Computed values

PBE+D3(BJ) gives LiHS (Pmc21, No. 26) an energy of formation of -0.85 eV/atom. Experimentally, LiHS (phase not stated) has a formation enthalpy of -254.4 kJ/mol.
SevenNet-l3i5 (machine-learned potential) gives Rb3K3Au2O2 (P-4m2, No. 115) an energy of formation of -0.74 eV/atom.
optB88-vdW predicts that Cr2PtSe2Te4 (P3m1) (remark: doubtful: it includes the strain energy of another functional's geometry) has an energy of formation of -0.26 eV/atom.
DFT-PBE gives Li2TaPO6 (R-3, No. 148) an energy of formation of -2.29 eV/atom.
DFT-PBE gives SnGe7Si4 (Cm, No. 8) an energy of formation of 0.06 eV/atom.
SevenNet-0 (machine-learned potential) predicts that spinel CuCr2S4 (starting from the I41/amd structure) has an energy of formation of -0.67 eV/atom.
DFT-PBE predicts that LiAlPI (P63mc, No. 186) (remark: doubtful: it includes the strain energy of another functional's geometry) has an energy of formation of -0.17 eV/atom.
WC gives LaCrGe3 (P63/mmc, No. 194) an energy of formation of -0.51 eV/atom.
DFT-PBEsol gives Zr3AlN (Pm-3m, No. 221) an energy of formation of -0.99 eV/atom.
DFT-PBE gives KInSe2 (I-42d) an energy of formation of -0.89 eV/atom.
DFT-PBE gives Lu12Ni2In3 (I4/mmm, No. 139) an energy of formation of -0.32 eV/atom.
DFT-PBEsol gives NbTiMo2 (Fm-3m, No. 225) an energy of formation of -0.10 eV/atom.
DFT-PBE predicts that Sr5Mn14B6C4 (Fmmm, No. 69) has an energy of formation of 0.07 eV/atom.
DFT (LDA) gives Cr3TlTe3 (P63/m) an energy of formation of -0.17 eV/atom.
DFT-PBEsol predicts that TiCu2Al (P4mm, No. 99) has an energy of formation of -0.20 eV/atom.
PET-MAD-S 1.6 (machine-learned potential) predicts that RbGeI3 (Pm-3m, No. 221) has an energy of formation of -1.01 eV/atom.
vdW-DF2 predicts that ZrGe2SiO8 (C2/m, No. 12) (remark: doubtful: it includes the strain energy of another functional's geometry) has an energy of formation of -2.20 eV/atom.
DFT-PBEsol gives Sn5Ge7Si4 (P3m1, No. 156) an energy of formation of 0.11 eV/atom.
SevenNet-l3i5 (machine-learned potential) gives CoNi3Sn8 (P4/mmm) an energy of formation of -0.16 eV/atom.
DFT-PBE predicts that SmHfSi (I4/mmm, No. 139) has an energy of formation of -0.49 eV/atom.
MACE-MPA-0 (machine-learned potential) predicts that Y8O8STe3 (P4/mmm, No. 123) has an energy of formation of -3.06 eV/atom.
PET-OMAD-S (machine-learned potential) gives MoTiN (Pmn21, No. 31) an energy of formation of -1.09 eV/atom.
DFT-PBEsol predicts that GeTi3O8 (Pmmm, No. 47) has an energy of formation of -2.80 eV/atom.
vdW-DF-cx predicts that rocksalt LaP (remark: doubtful: it includes the strain energy of another functional's geometry) has an energy of formation of -1.61 eV/atom. Measurements on it find a formation enthalpy of -72.2 kcal/mol (NaCl type).